HfO2/SiO2 on Si0.5Ge0.5(001) strained to Si, Si atom (bonded to 1 H at 1.63 Å, 3 Ge at 2.36 to 2.53 Å and 1 Si at 2.37 Å; bonded to the added H; 6.2 Å into the Si0.5Ge0.5 from the Si0.5Ge0.5/SiO2 interface at the channel's upper face) at interstitial H (charge -1; 7.2 Å into the Si0.5Ge0.5 from the Si0.5Ge0.5/SiO2 interface at the channel's upper face) in a stack by HSE06 (remark: one small model of the interface; the alloy is an ordered stand-in) => IAO partial charge on Si in the ground state 0.16 e
heavily doped SiGe (F-43m) with 0.926% substitution of Ge by N ([N] = 2.2×10²⁰ cm⁻³), ordered alloy, periodic array of neutral dopants, at the undoped r2SCAN lattice, site symmetry 3m, no spin-orbit coupling by r2SCAN (remark: not checked against measurements) => CBM weight on N 1.3 %, spin splitting at the bottom of the conduction band (E_minority − E_majority) -0.045 eV
boron-doped amorphous silica (4 B per 15 Si, Si30B8O72 supercell), one H2O molecule, at one cell's bottleneck, in a ring of 6 Si, 4 B and 10 O atoms, centred 1.55 Å from the nearest atom of the undisturbed glass, closest contact H to O 1.86 Å by transition-state theory on r2SCAN+rVV10 (remark: not checked against measurements; the glass is a bond-switching model; a lower path may be missing; uncertain by an order of magnitude or more; a real film may be far more permeable) => cell-specific log10 permeability (mol/(m s Pa), dilute gas, T = 200 °C) -16.8, cell-specific log10 permeability (mol/(m s Pa), dilute gas, T = 400 °C) -16.2, cell-specific log10 permeability (mol/(m s Pa), dilute gas, T = 900 °C) -15.4
intermediate of the gas-phase ligand exchange Mo(CH2CHCH2)Cp(CO)2 + Al(CH3)2Cl → MoCpCl(CO)2 + Al(CH2CHCH2)(CH3)2, singlet, with both the old and the new bonds by ωB97M-V//ωB97X-D3(BJ) (remark: not checked against measurements) => enthalpy at 298 K with respect to the infinitely separated reactants 8.4 kJ/mol
aqueous reaction of HF with BF2-OSi(OH)3 (a model cluster for borosilicate glass) that breaks the B–O bond, 3 further explicit waters, etchant at 1 mol/L, associative path by DLPNO-CCSD(T)/CBS//B3LYP-D4 plus ωB97M-V/SMD solvation (remark: this method missed its lab check) => relative free energy of the product complex (PC) at 25 °C, with the sum of the isolated reactants set to zero -40.0 kJ/mol
the gas-phase dissociative ionization e⁻ + SiH(NMe2)2 → SiH(NMe2) + NMe2⁺ (rearranged) + 2 e⁻ by PBE0-D3(BJ)//ωB97X-D3(BJ) (remark: not checked against measurements) => thermodynamic threshold (T = 0 K) 8.14 eV
a-Si4O5N2, reaction Si-O + HCl → Si-Cl + H-O of one molecule with one Si-O bond, at one 1.64 Å bond picked for a low transition state and for a low product, with the attacked Si bonded to 3 O and 1 N, and the leaving O to 2 Si at an angle of 94° to the bond by transition-state theory on r2SCAN+rVV10 (remark: not checked against measurements; a learned potential made the glass; no tunnelling or back reaction) => log₁₀(k0/s⁻¹) at 900 °C, with the zero-point term absorbed into the prefactor k0 11.7
the reaction OCFO* → CO2* + F* on Cu(111) by r2SCAN+rVV10//rev-vdW-DF2 (remark: not checked against measurements) => reaction energy relative to isolated adsorbed species, without coadsorbate interactions -0.10 eV